## the first transition state in the aqueous cleavage of the Sc-N bond of Sc(OH)F(H2O)-NHSc(OH)2(H2O) (a cluster model of ScN) by HF, 3 further explicit waters, etchant at 1 mol/L, a path on which the metal first binds the new group; at this point: Sc-F forms
ωB97M-V/SMD//B3LYP-D4 results
Sc-N Wiberg bond order (bond to the leaving group): 0.43
IAO net charge q(Sc) of the central atom: 1.41 e
intrinsic atomic orbital (IAO) charge of the departing nitrogen: -1.02 e
Wiberg bond index of the forming Sc–F bond: 0.11